tetragonal LaCu16Ga8Al7Te32 (P-4)
functional: HSEsol
D_calc: 5.70 g/cm^3
E_compound − E_competing phases: 30 meV atom⁻¹

tetragonal MgCdSn2As4 (I-4)
functional: r²SCAN+rVV10
D_calc: 5.06 g/cm^3
E_compound − E_competing phases: 0 meV atom⁻¹
E_coh per atom: 3.08 eV atom⁻¹

trigonal GeSiSb2As2 (P3m1)
functional: r2SCAN
D_calc: 4.68 g/cm^3
E_compound − E_competing phases: 81 meV atom⁻¹
E_coh per atom: 3.21 eV atom⁻¹

TiTaN3 (C2/m)
functional: r²SCAN+rVV10
D_calc: 7.51 g/cm^3
E_compound − E_competing phases: 181 meV atom⁻¹
E_coh per atom: 6.88 eV atom⁻¹

orthorhombic AcInGe (Cmcm)
functional: r2SCAN
D_calc: 7.58 g/cm^3
E_coh per atom: 3.85 eV atom⁻¹
density of states at the Fermi level: 0.567 per eV per atom

LaAu2Al2 (P4/nmm)
functional: r2SCAN
D_calc: 9.39 g/cm^3
E_compound − E_competing phases: -43 meV atom⁻¹
E_coh per atom: 4.41 eV atom⁻¹
density of states at the Fermi level: 0.54 per eV per atom

DyRuSi2 (Immm)
functional: r2SCAN
D_calc: 7.55 g/cm^3
E_compound − E_competing phases: 138 meV atom⁻¹
density of states at the Fermi level: 0.51 per eV per atom

triclinic Mg2In4SeS7 (P-1)
functional: r²SCAN+rVV10
D_calc: 4.29 g/cm^3
E_coh per atom: 3.78 eV atom⁻¹

hexagonal Ge4Se3S (P63mc)
functional: r²SCAN+rVV10
D_calc: 5.02 g/cm^3
E_compound − E_competing phases: 9 meV atom⁻¹
E_coh per atom: 3.68 eV atom⁻¹

Zn5Ga16Sn3Sb24 (P2)
functional: r2SCAN
D_calc: 5.56 g/cm^3
E_compound − E_competing phases: 9 meV atom⁻¹
E_coh per atom: 2.76 eV atom⁻¹
density of states at the Fermi level: 0.17 per eV per atom

monoclinic Ca8PbSn3O16 (P2/m)
functional: r2SCAN
D_calc: 5.12 g/cm^3
E_compound − E_competing phases: 1 meV atom⁻¹
E_coh per atom: 5.31 eV atom⁻¹

orthorhombic BaGe4O9 (Pca21)
functional: r2SCAN
D_calc: 5.07 g/cm^3
E_compound − E_competing phases: 10 meV atom⁻¹
E_coh per atom: 5.17 eV atom⁻¹
observed: BaGe4O9 (hexagonal): density = 5.09 g/cm³

orthorhombic ZrTi3O8 (Pca21)
functional: r2SCAN
D_calc: 4.75 g/cm^3
E_compound − E_competing phases: 10 meV atom⁻¹
E_coh per atom: 6.96 eV atom⁻¹

monoclinic PuCl5 (C2/c)
functional: r²SCAN+rVV10
D_calc: 4.11 g/cm^3
E_compound − E_competing phases: 104 meV atom⁻¹
E_coh per atom: 3.43 eV atom⁻¹

YNiGe (Pnma)
functional: PBEsol
D_calc: 7.10 g/cm^3
density of states at the Fermi level: 0.59 per eV per atom

monoclinic NbMo3O11 (P21/m)
functional: r²SCAN+rVV10
D_calc: 4.10 g/cm^3
E_compound − E_competing phases: 46 meV atom⁻¹
E_coh per atom: 6.00 eV atom⁻¹
density of states at the Fermi level: 0.17 per eV per atom

BaSr2V2O8 (R-3m)
functional: r2SCAN
D_calc: 4.77 g/cm^3
E_compound − E_competing phases: 0 meV atom⁻¹
E_coh per atom: 6.03 eV atom⁻¹

monoclinic CuSi17As3 (Pm)
functional: r2SCAN
D_calc: 2.92 g/cm^3
E_compound − E_competing phases: 68 meV atom⁻¹
E_coh per atom: 4.35 eV atom⁻¹
density of states at the Fermi level: 0.01 per eV per atom

cubic KBa12Ir4 (Im-3)
functional: r²SCAN+rVV10
D_calc: 5.08 g/cm^3
E_coh per atom: 3.49 eV atom⁻¹
density of states at the Fermi level: 0.90 per eV per atom

trigonal Ni2AlSi2 (P-3m1)
functional: r2SCAN
D_calc: 5.32 g/cm^3
E_compound − E_competing phases: 97 meV atom⁻¹
E_coh per atom: 4.87 eV atom⁻¹
density of states at the Fermi level: 0.24 per eV per atom

trigonal Hf6Hg5C5 (P-3m1)
functional: r2SCAN
D_calc: 12.90 g/cm^3
E_compound − E_competing phases: 14 meV atom⁻¹
E_coh per atom: 5.63 eV atom⁻¹
density of states at the Fermi level: 0.23 per eV per atom

tetragonal Nb2OsB2 (P4/mnc)
functional: r2SCAN
D_calc: 11.06 g/cm^3
E_compound − E_competing phases: 24 meV atom⁻¹
E_coh per atom: 7.34 eV atom⁻¹
density of states at the Fermi level: 0.45 per eV per atom

triclinic GdAgHg4Cd6Te6Se6 (P1)
functional: r²SCAN+rVV10
D_calc: 6.52 g/cm^3
E_compound − E_competing phases: 112 meV atom⁻¹
E_coh per atom: 2.58 eV atom⁻¹

Ta4TlTe2 (I4/mmm)
functional: r2SCAN
D_calc: 11.89 g/cm^3
E_compound − E_competing phases: 80 meV atom⁻¹
E_coh per atom: 5.67 eV atom⁻¹
density of states at the Fermi level: 0.71 per eV per atom